Simulation summary

Calculations on ordered Sn$_{0.5}$Ge$_{1.5}$Hf (I$\bar{4}$m2, no. 119) with GGA-PBE (remark: doubtful) yield a length of lattice vector c of 17.53 Å.
Calculations on HfTi2Nb2N5 (R-3m) (-1.2% uniaxial strain along [11-20]) with GGA-PBEsol yield a length of lattice vector c of 37.83 Å, a theoretical density of 8.673 g/cm^3, a mean nearest-neighbor separation of 2.142 Å, a distance from hafnium to the closest atom in its first coordination shell of 2.203 Å, a longest Hf bond length in the first coordination shell of 2.211 Å and an average lateral strain of 0.319 %.
Calculations on Be3MgO4 (I-42m) (-1.5% biaxial strain in the (100) plane) with r²SCAN yield a length of lattice vector c of 7.682 Å, a theoretical density of 3.069 g/cm^3, a mean nearest-neighbor separation of 1.683 Å, a distance from oxygen to the closest atom in its first coordination shell of 1.644 Å, a longest O bond length in the first coordination shell of 1.685 Å and a (100) out-of-plane strain of 1.433 %.
Calculations on CdO$_2$Pb (P4mm, no. 99) with PBE+D3(BJ) (remark: doubtful) yield a length of lattice vector c of 3.896 Å.
With GGA-PBE, we obtain for BaCaTi$_2$O$_6$ (P4mm, no. 99) (remark: doubtful) a length of lattice vector c of 8.389 Å.
Calculations on HfO$_6$Pb$_2$Ti (P4mm, no. 99) ((100) in-plane biaxial strain of +0.75%) with GGA-PBE (remark: doubtful) yield a length of lattice vector c of 4.330 Å.
Calculations on Al$_8$Cu$_4$Y (I4/mmm, no. 139) ((100) in-plane biaxial strain of +2%) with GGA-PBE yield a length of lattice vector c of 5.246 Å, a theoretical density of 4.529 g/cm^3, a mean nearest-neighbor separation of 2.634 Å, a distance from yttrium to the closest atom in its first coordination shell of 3.019 Å and a longest Y bond length in the first coordination shell of 3.390 Å. In experiments on unstrained Al8Cu4Y (CeMn4Al8 type, I4/mmm), a = 8.72, c = 5.16 Å.
With GGA-PBEsol, we obtain for GeSc$_2$Se$_2$Te$_2$ (I$\bar{4}$m2, no. 119) (+3% axial strain in the [100] direction) a length of lattice vector c of 11.41 Å, a theoretical density of 5.213 g/cm^3, a mean nearest-neighbor separation of 2.763 Å, a distance from germanium to the closest atom in its first coordination shell of 2.792 Å, a longest Ge bond length in the first coordination shell of 2.915 Å and an average lateral strain of -0.308 %.
Calculations on O$_6$RuSr$_2$Zr (I4/m, no. 87) (+0.5% axial strain in the [100] direction) with GGA-PBE yield a length of lattice vector c of 8.160 Å, a theoretical density of 5.793 g/cm^3, a mean nearest-neighbor separation of 2.137 Å, a distance from zirconium to the closest atom in its first coordination shell of 2.080 Å, a longest Zr bond length in the first coordination shell of 2.089 Å and an average lateral strain of -0.144 %.
Calculations on ordered In$_{0.75}$Ga$_{0.25}$N (P6$_3$mc, no. 186) ((10$\bar{1}$0) in-plane biaxial strain of +2%) with DFT-LDA yield a length of lattice vector c of 5.653 Å, a theoretical density of 6.816 g/cm^3, a mean nearest-neighbor separation of 2.023 Å, a distance from gallium to the closest atom in its first coordination shell of 1.947 Å, a longest Ga bond length in the first coordination shell of 1.970 Å and a (10$\bar{1}$0) out-of-plane strain of -1.694 %.
With GGA-PBEsol, we obtain for N$_2$ScY (P4/mmm, no. 123) (-3% axial strain in the [100] direction) a length of lattice vector c of 4.699 Å, a theoretical density of 5.328 g/cm^3, a mean nearest-neighbor separation of 2.318 Å, a distance from nitrogen to the closest atom in its first coordination shell of 2.318 Å, a longest N bond length in the first coordination shell of 2.350 Å and an average lateral strain of 0.619 %.
With GGA-PBEsol, we obtain for Mg$_2$O$_4$Si (P$\bar{3}$m1, no. 164) ((10$\bar{1}$0) in-plane biaxial strain of +1.5%) a length of lattice vector c of 4.862 Å, a theoretical density of 3.126 g/cm^3, a mean nearest-neighbor separation of 1.779 Å, a distance from magnesium to the closest atom in its first coordination shell of 2.067 Å, a longest Mg bond length in the first coordination shell of 2.252 Å and a (10$\bar{1}$0) out-of-plane strain of -1.123 %. In experiments on unstrained Mg2O4Si (forsterite, Pnma), the density is 3.22 g/cm³ (theoretical density).
Calculations on BrMg$_2$P (R3m, no. 160) ((11$\bar{2}$0) in-plane biaxial strain of -3%) with GGA-PBE yield a length of lattice vector c of 20.78 Å, a theoretical density of 2.426 g/cm^3, a mean nearest-neighbor separation of 2.487 Å, a distance from magnesium to the closest atom in its first coordination shell of 2.381 Å, a longest Mg bond length in the first coordination shell of 2.481 Å and a (11$\bar{2}$0) out-of-plane strain of 2.222 %.
With GGA-PBEsol, we obtain for MnZrO3 (R-3) (+1.6% uniaxial strain along [1-100]) a length of lattice vector c of 14.19 Å, a theoretical density of 5.370 g/cm^3, a mean nearest-neighbor separation of 2.052 Å, a distance from zirconium to the closest atom in its first coordination shell of 2.036 Å, a longest Zr bond length in the first coordination shell of 2.194 Å and an average lateral strain of -0.598 %.
Calculations on FeNiTe$_2$ (P$\bar{3}$m1, no. 164) ((10$\bar{1}$0) in-plane biaxial strain of -1.5%) with GGA-PBEsol yield a length of lattice vector c of 5.135 Å, a theoretical density of 9.134 g/cm^3, a mean nearest-neighbor separation of 2.554 Å, a distance from nickel to the closest atom in its first coordination shell of 2.567 Å, a longest Ni bond length in the first coordination shell of 2.636 Å and a (10$\bar{1}$0) out-of-plane strain of 1.356 %.
Calculations on O$_9$Pb$_3$Ti$_2$Zr (Pmm2, no. 25) with GGA-PBE (remark: doubtful) yield a length of lattice vector c of 4.661 Å.
Calculations on ordered Cd$_{0.2}$Zn$_{0.8}$Se (I$\bar{4}$m2, no. 119) ((100) in-plane biaxial strain of -1%) with GGA-PBEsol yield a length of lattice vector c of 28.49 Å, a theoretical density of 5.499 g/cm^3, a mean nearest-neighbor separation of 2.452 Å, a distance from selenium to the closest atom in its first coordination shell of 2.430 Å, a longest Se bond length in the first coordination shell of 2.605 Å and a (100) out-of-plane strain of 0.848 %.
Calculations on Ga5AsSb4 (R3m) (+2% biaxial strain in the (10-10) plane) with GGA-PBEsol yield a length of lattice vector c of 53.21 Å, a theoretical density of 5.375 g/cm^3, a mean nearest-neighbor separation of 2.598 Å, a distance from arsenic to the closest atom in its first coordination shell of 2.486 Å, a longest As bond length in the first coordination shell of 2.592 Å and a (10$\bar{1}$0) out-of-plane strain of -1.232 %.
With GGA-PBE, we obtain for alpha-quartz GeO$_2$ (P3$_2$21, no. 154) ((10$\bar{1}$0) in-plane biaxial strain of +1%) a length of lattice vector c of 5.824 Å, a theoretical density of 3.979 g/cm^3, a mean nearest-neighbor separation of 1.767 Å, a distance from germanium to the closest atom in its first coordination shell of 1.766 Å, a longest Ge bond length in the first coordination shell of 1.772 Å and a (10$\bar{1}$0) out-of-plane strain of -0.700 %. As measured, unstrained GeO2 (α-quartz type, P3121) has a = 4.987, c = 5.652 Å (299 K) and a density of 4.228 g/cm³ (298 K).
Calculations on Co$_2$FeNi (P4/mmm, no. 123) (-1% axial strain in the [100] direction) with DFT-LDA yield a length of lattice vector c of 3.448 Å, a theoretical density of 9.516 g/cm^3, a mean nearest-neighbor separation of 2.423 Å, a distance from iron to the closest atom in its first coordination shell of 2.423 Å, a longest Fe bond length in the first coordination shell of 2.440 Å and an average lateral strain of 0.408 %.
Calculations on Si$_{10}$VW$_4$ (I4/mmm, no. 139) ((100) in-plane biaxial strain of +1%) with GGA-PBE yield a length of lattice vector c of 39.69 Å, a theoretical density of 8.626 g/cm^3, a mean nearest-neighbor separation of 2.602 Å, a distance from silicon to the closest atom in its first coordination shell of 2.511 Å, a longest Si bond length in the first coordination shell of 2.702 Å and a (100) out-of-plane strain of -0.650 %.
Calculations on tetragonal O$_3$PbTi ((100) in-plane biaxial strain of +1.2%) with GGA-PBEsol yield a length of lattice vector c of 4.237 Å, a theoretical density of 7.880 g/cm^3, a mean nearest-neighbor separation of 1.996 Å, a distance from titanium to the closest atom in its first coordination shell of 1.768 Å, a longest Ti bond length in the first coordination shell of 1.992 Å and a (100) out-of-plane strain of -0.830 %. When unstrained O3PbTi (tetragonal perovskite, P4mm) is measured, a = 3.902, c = 4.143 Å and the density is 7.97 g/cm³.
Calculations on O$_2$PbZn (P4mm, no. 99) (-2% axial strain in the [100] direction) with rev-vdW-DF2 yield a length of lattice vector c of 4.075 Å, a theoretical density of 7.731 g/cm^3, a mean nearest-neighbor separation of 2.112 Å, a distance from oxygen to the closest atom in its first coordination shell of 2.006 Å, a longest O bond length in the first coordination shell of 2.062 Å and an average lateral strain of 0.989 %.
Calculations on VMnN (I41md) (+4.5% uniaxial strain along [100]) with GGA-PBE (remark: doubtful) yield a length of lattice vector c of 7.601 Å, a theoretical density of 6.391 g/cm^3, a mean nearest-neighbor separation of 1.927 Å, a distance from manganese to the closest atom in its first coordination shell of 1.948 Å, a longest Mn bond length in the first coordination shell of 2.081 Å and an average lateral strain of -1.428 %.